Simulation summary

Within r2SCAN meta-GGA, an In atom (bonded to 5 O at 2.07 to 2.28 Å) in underdense amorphous InGaZnO₄ of density 5.53 g/cm³ (non-defective cell, melt-quench realization 2) (remark: such values missed their lab check, which had only other elements; a learned potential made the glass; the sign means little, as η is near 1) is found to have a ¹¹⁵In C_Q of -98 MHz and a η_Q of 0.91.